Computed values

rhombohedral SrMg2Ag2Sn2 (R-3m) | MACE-MPA-0 (machine-learned potential) (remark: without LO-TO splitting) | highest phonon wavenumber at q = 0 (without LO–TO splitting): 214 cm-1
Sc3IrRh2Sn3 (P-62m) | PET-OMAD-S (machine-learned potential) (remark: without LO-TO splitting) | highest phonon wavenumber at q = 0 (without LO–TO splitting): 238 cm-1
monoclinic Cu2HfSSe2 (C2/m) | DFT (PBEsol) (remark: without LO-TO splitting) | highest phonon wavenumber at q = 0 (without LO–TO splitting): 319 cm-1
monoclinic MnPt2Cu6 (C2/m) | DFT (PBEsol) (remark: not the ground state; without LO-TO splitting) | highest phonon wavenumber at q = 0 (without LO–TO splitting): 260 cm-1
monoclinic YNiF5 (C2/c) | DFT (PBEsol) (remark: not the ground state; without LO-TO splitting) | highest phonon wavenumber at q = 0 (without LO–TO splitting): 551 cm-1
cubic ScIrBi (F-43m) | DFT (PBEsol) (remark: without LO-TO splitting) | highest phonon wavenumber at q = 0 (without LO–TO splitting): 206 cm-1
Hf2Ni2Zn3 (C2/m) | PET-OMat-S (machine-learned potential) (remark: without LO-TO splitting) | highest phonon wavenumber at q = 0 (without LO–TO splitting): 258 cm-1
ScWN3 (P21/m) | MACE-MPA-0 (machine-learned potential) (remark: without LO-TO splitting) | highest phonon wavenumber at q = 0 (without LO–TO splitting): 809 cm-1
ZnTiO3 (Cmc21) | rigid-ion Morse (force field) (remark: doubtful: it relaxed to a cell whose proportions differ from the given one's by over 8%; without LO-TO splitting) | highest phonon wavenumber at q = 0 (without LO–TO splitting): 844 cm-1
tetragonal Ti4MnIr (P4/mmm) | DFT (PBEsol) (remark: without LO-TO splitting) | highest phonon wavenumber at q = 0 (without LO–TO splitting): 321 cm-1
trigonal LaTlI (P-3m1) | DFT-LDA (remark: without LO-TO splitting) | highest phonon wavenumber at q = 0 (without LO–TO splitting): 143 cm-1
Mg2RuSn (P63/mmc) | DFT (PBEsol) (remark: without LO-TO splitting) | highest phonon wavenumber at q = 0 (without LO–TO splitting): 290 cm-1
orthorhombic MgYAl4 (Immm) | PET-OMAD-S (machine-learned potential) (remark: without LO-TO splitting) | highest phonon wavenumber at q = 0 (without LO–TO splitting): 318 cm-1
rhombohedral MgSnGe2O6 (R3) | vdW-DF2 (remark: without LO-TO splitting) | highest phonon wavenumber at q = 0 (without LO–TO splitting): 578 cm-1
hexagonal Mo3InS3 (P6_3/m) | DFT (PBEsol) (remark: without LO-TO splitting) | highest phonon wavenumber at q = 0 (without LO–TO splitting): 363 cm-1
YScAu2Ge2 (P3m1) | DFT (PBEsol) (remark: without LO-TO splitting) | highest phonon wavenumber at q = 0 (without LO–TO splitting): 234 cm-1
trigonal LaAlWO6 (P312) | DFT (PBEsol) (remark: without LO-TO splitting) | highest phonon wavenumber at q = 0 (without LO–TO splitting): 804 cm-1
orthorhombic Hf6VZn5 (Cmmm) | SevenNet-0 (machine-learned potential) (remark: without LO-TO splitting) | highest phonon wavenumber at q = 0 (without LO–TO splitting): 154 cm-1
tetragonal Hf4MnRh3 (P4/mmm) | r2SCAN meta-GGA (remark: without LO-TO splitting) | highest phonon wavenumber at q = 0 (without LO–TO splitting): 234 cm-1
monoclinic Fe3CoNi6 (P2_1/m) | MEAM (force field) (remark: without LO-TO splitting) | highest phonon wavenumber at q = 0 (without LO–TO splitting): 290 cm-1
triclinic AuGaTe3 (P-1) | DFT (PBEsol) (remark: without LO-TO splitting) | highest phonon wavenumber at q = 0 (without LO–TO splitting): 225 cm-1
SrIr2Si2 (I4/mmm) | DFT (PBEsol) (remark: without LO-TO splitting) | highest phonon wavenumber at q = 0 (without LO–TO splitting): 403 cm-1
trigonal HgSbAs (P3m1) | DFT (PBEsol) (remark: without LO-TO splitting) | highest phonon wavenumber at q = 0 (without LO–TO splitting): 177 cm-1
rhombohedral Ba6Sr8Ni (R-3) | DFT (PBEsol) (remark: without LO-TO splitting) | highest phonon wavenumber at q = 0 (without LO–TO splitting): 138 cm-1
monoclinic La3Ga2Ge4 (C2/m) | DFT (PBEsol) (remark: without LO-TO splitting) | highest phonon wavenumber at q = 0 (without LO–TO splitting): 223 cm-1
Ta2AlO6 (P42/mnm) | DFT (PBEsol) (remark: without LO-TO splitting) | highest phonon wavenumber at q = 0 (without LO–TO splitting): 766 cm-1
orthorhombic La6PtZn5 (Cmmm) | SevenNet-0 (machine-learned potential) (remark: without LO-TO splitting) | highest phonon wavenumber at q = 0 (without LO–TO splitting): 127 cm-1
tetragonal CaPtZnAl2 (I4mm) | SevenNet-l3i5 (machine-learned potential) (remark: without LO-TO splitting) | highest phonon wavenumber at q = 0 (without LO–TO splitting): 296 cm-1
ZrTaW2C4 (P21/m) | DFT (PBEsol) (remark: without LO-TO splitting) | highest phonon wavenumber at q = 0 (without LO–TO splitting): 728 cm-1
rhombohedral Cs5CuAs2 (R-3m) | PET-OMat-S+D3(BJ) (machine-learned potential) (remark: without LO-TO splitting) | highest phonon wavenumber at q = 0 (without LO–TO splitting): 248 cm-1
tetragonal Au4Cu (I4/mmm) | PET-MAD-S 1.6 (machine-learned potential) (remark: without LO-TO splitting) | highest phonon wavenumber at q = 0 (without LO–TO splitting): 181 cm-1
monoclinic Ba2Mg6In (C2/m) | PET-OMat-S (machine-learned potential) (remark: without LO-TO splitting) | highest phonon wavenumber at q = 0 (without LO–TO splitting): 246 cm-1